Formula  Functional  Remark  Energy of dissociation at 0 K [eV]
gas-phase elimination of an atomic hydrogen anion from SiH(NCO)⁻ to leave Si(NCO)  ωB97M-V//ωB97X-D3(BJ)  not checked against measurements  3.47
the gas-phase dissociation CHCl3⁻ (in loosely held pieces) → CHCl2 + Cl⁻  ωB97M-V//ωB97X-D3(BJ)  not checked against measurements  0.56